Formula & Symmetry & System & Method & Remark & Result \\
\hline
cubic W & Im-3m & chlorine on a lattice site (Cl$_{W}$) & r²SCAN & - & relaxation volume (216-site supercell) 0.8 Å³; distance from the defect atom to the nearest W atom 2.47 Å; displacement of the Cl defect atom from the center of its site 0.55 Å; Bader charge of the Cl defect atom -0.79 e \\
Ru(0001) with adsorbed cyclo-C(CHC)CCHCHCH & - & - & optB88-vdW//rev-vdW-DF2 & the same calculation in rev-vdW-DF2 missed its lab check & formation energy (against CH4(g) and H2(g)) 7.00 eV \\